Computed values

According to DFT (r2SCAN), Cs2NaAu2 (C2/c) has a quadrupole coupling size (Na) of 2.13 MHz and a highest NQR line (Na) of 1.23 MHz.
At the DFT (r2SCAN) level, CuLa2N (Cmcm) shows a quadrupole coupling size (N) of 0.778 MHz and a highest NQR line (N) of 0.585 MHz.
At the DFT (r2SCAN) level, RuNb2Zr (Immm) shows a quadrupole coupling size (Nb) of 25.5 MHz, a highest NQR line (Nb) of 4.24 MHz, a field gradient Vzz (Ru) of -4.87 ×10²¹ V/m², a field gradient's asymmetry (Ru) of 0.73, a quadrupole coupling size (Ru) of 54.1 MHz and a highest NQR line (Ru) of 15.0 MHz.
According to DFT (r2SCAN), Ru3Co3ScP4 (P-6m2) has a quadrupole coupling size (Co) of 22.1 MHz, a highest NQR line (Co) of 4.57 MHz, a field gradient Vzz (Ru) of 6.63 ×10²¹ V/m², a field gradient's asymmetry (Ru) of 0.95, a quadrupole coupling size (Ru) of 73.8 MHz and a highest NQR line (Ru) of 19.7 MHz.
According to DFT (r2SCAN), AlFe5Mn2B2 (P4/mbm) has a quadrupole coupling size (Al) of 0.875 MHz, a highest NQR line (Al) of 0.262 MHz, a field gradient Vzz (B) of -0.38 ×10²¹ V/m², a field gradient's asymmetry (B) of 0.47, a quadrupole coupling size (B) of 0.373 MHz and a highest NQR line (B) of 0.193 MHz.
According to DFT (r2SCAN), Ga3Pt4NiSr2 (P-4m2) has a quadrupole coupling size (Ni) of 1.24 MHz and a highest NQR line (Ni) of 0.622 MHz.
At the r²SCAN+rVV10 level, GaLaP (C2/m) shows a quadrupole coupling size (Ga) of 37.4 MHz, a highest NQR line (Ga) of 19.1 MHz, a field gradient Vzz (P) of 4.14 ×10²¹ V/m² and a field gradient's asymmetry (P) of 0.01.
At the DFT (r2SCAN) level, Sc2CuZn (P4/mmm) shows a quadrupole coupling size (Cu) of 4.47 MHz, a highest NQR line (Cu) of 2.24 MHz, a field gradient Vzz (Zn) of -0.46 ×10²¹ V/m², a field gradient's asymmetry (Zn) of 0.00, a quadrupole coupling size (Zn) of 1.36 MHz and a highest NQR line (Zn) of 0.408 MHz.
At the r²SCAN+rVV10 level, ZnY3S (Pnma) shows a quadrupole coupling size (S) of 1.32 MHz and a highest NQR line (S) of 0.725 MHz.
At the DFT (r2SCAN) level, CoZr2P2 (P63/mmc) shows a quadrupole coupling size (Co) of 98.8 MHz and a highest NQR line (Co) of 21.1 MHz.
According to DFT (r2SCAN), GaZnPt2 (P4/mmm) has a quadrupole coupling size (Ga) of 11.4 MHz and a highest NQR line (Ga) of 5.68 MHz.
According to r²SCAN+rVV10, NbBeBi (Cmcm) has a quadrupole coupling size (Be) of 0.347 MHz, a highest NQR line (Be) of 0.176 MHz, a field gradient Vzz (Bi) of -28.5 ×10²¹ V/m², a field gradient's asymmetry (Bi) of 0.28, a quadrupole coupling size (Bi) of 291 MHz and a highest NQR line (Bi) of 48.1 MHz.
At the DFT (r2SCAN) level, MnZrC (P-62m) shows a quadrupole coupling size (Mn) of 6.69 MHz and a highest NQR line (Mn) of 1.89 MHz.
At the DFT (r2SCAN) level, AlZnNi6 (P4/mmm) shows a quadrupole coupling size (Al) of 0.630 MHz and a highest NQR line (Al) of 0.189 MHz.
According to r²SCAN+rVV10, ordered Cs0.5Rb0.5Br (P4/mmm) has a quadrupole coupling size (Rb) of 2.18 MHz, a highest NQR line (Rb) of 1.09 MHz and a field gradient Vzz (Br) of 0.00 ×10²¹ V/m².
According to DFT (r2SCAN), Ba2CaWO6 (R-3) has a quadrupole coupling size (Ca) of 0.309 MHz, a highest NQR line (Ca) of 0.066 MHz, a field gradient Vzz (W) of 0.67 ×10²¹ V/m², a field gradient's asymmetry (W) of 0.00, a field gradient Vzz (O) of -0.26 ×10²¹ V/m² and a field gradient's asymmetry (O) of 0.81.
At the r²SCAN+rVV10 level, Bi2Ag2CaBa (P-3m1) shows a quadrupole coupling size (Bi) of 240 MHz and a highest NQR line (Bi) of 39.9 MHz.
According to DFT (r2SCAN), PtCa2Ba (Cmcm) has a quadrupole coupling size (Ca) of 1.08 MHz and a highest NQR line (Ca) of 0.230 MHz.
According to r²SCAN+U, NiAlCrO4 (P41) has a quadrupole coupling size (Al) of 2.34 MHz, a highest NQR line (Al) of 0.642 MHz, a field gradient Vzz (Cr) of -1.78 ×10²¹ V/m², a field gradient's asymmetry (Cr) of 0.24, a quadrupole coupling size (Cr) of 6.47 MHz and a highest NQR line (Cr) of 3.27 MHz.
According to DFT (r2SCAN), CoAsS (Pmn21) has a quadrupole coupling size (As) of 188 MHz, a highest NQR line (As) of 94.2 MHz, a field gradient Vzz (S) of 8.02 ×10²¹ V/m², a field gradient's asymmetry (S) of 0.71, a quadrupole coupling size (S) of 13.5 MHz and a highest NQR line (S) of 7.26 MHz.
At the r²SCAN+rVV10 level, HfCrTe4 (P2/m) shows a quadrupole coupling size (Hf) of 718 MHz and a highest NQR line (Hf) of 150 MHz.
According to DFT (r2SCAN), Cu2NiHf3 (Cmmm) has a quadrupole coupling size (Cu) of 1.40 MHz and a highest NQR line (Cu) of 0.748 MHz.
According to r²SCAN+U, TiUBiO6 (P-31c) has a quadrupole coupling size (Ti) of 8.71 MHz, a highest NQR line (Ti) of 1.87 MHz, a field gradient Vzz (O) of 3.79 ×10²¹ V/m², a field gradient's asymmetry (O) of 0.65, a quadrupole coupling size (O) of 2.34 MHz and a highest NQR line (O) of 0.657 MHz.
According to DFT (r2SCAN), Al2CoTi8 (Immm) has a quadrupole coupling size (Al) of 3.09 MHz and a highest NQR line (Al) of 0.844 MHz.
At the r²SCAN+rVV10 level, CrNiCs2S4 (Fddd) shows a quadrupole coupling size (Ni) of 6.54 MHz, a highest NQR line (Ni) of 3.44 MHz, a field gradient Vzz (Cr) of -4.78 ×10²¹ V/m², a field gradient's asymmetry (Cr) of 0.19, a quadrupole coupling size (Cr) of 17.3 MHz and a highest NQR line (Cr) of 8.72 MHz.
At the DFT (r2SCAN) level, ZnAgCu2Mg2Sc2 (P-4m2) shows a quadrupole coupling size (Mg) of 0.448 MHz, a highest NQR line (Mg) of 0.119 MHz, a field gradient Vzz (Ag) of -0.03 ×10²¹ V/m² and a field gradient Vzz (Zn) of -0.02 ×10²¹ V/m².
At the r²SCAN+U level, UNaRb2Br6 (P21/c) shows a quadrupole coupling size (Na) of 0.340 MHz and a highest NQR line (Na) of 0.190 MHz.
At the r²SCAN+rVV10 level, VNiSe3 (Ama2) shows a quadrupole coupling size (V) of 1.47 MHz and a highest NQR line (V) of 0.299 MHz.
At the DFT (r2SCAN) level, Pd6Ca2SiB (R-3m) shows a quadrupole coupling size (Pd) of 129 MHz, a highest NQR line (Pd) of 38.3 MHz, a field gradient Vzz (Si) of -6.47 ×10²¹ V/m², a field gradient's asymmetry (Si) of 0.00, a field gradient Vzz (B) of -0.06 ×10²¹ V/m² and a field gradient's asymmetry (B) of 0.00.
At the r²SCAN+rVV10 level, C9H5ClN2OS (P-1) shows a quadrupole coupling size (S) of 42.3 MHz, a highest NQR line (S) of 23.0 MHz, a field gradient Vzz (Cl) of 34.9 ×10²¹ V/m², a field gradient's asymmetry (Cl) of 0.08, a quadrupole coupling size (Cl) of 69.0 MHz and a highest NQR line (Cl) of 34.6 MHz.
At the DFT (r2SCAN) level, CoCu3S4 (I-42m) shows a quadrupole coupling size (S) of 0.958 MHz and a highest NQR line (S) of 0.524 MHz.
According to DFT (r2SCAN), CaNi3Al2 (P6/mmm) has a quadrupole coupling size (Ni) of 7.55 MHz, a highest NQR line (Ni) of 3.79 MHz, a field gradient Vzz (Al) of -2.40 ×10²¹ V/m², a field gradient's asymmetry (Al) of 0.00, a quadrupole coupling size (Al) of 8.51 MHz and a highest NQR line (Al) of 2.55 MHz.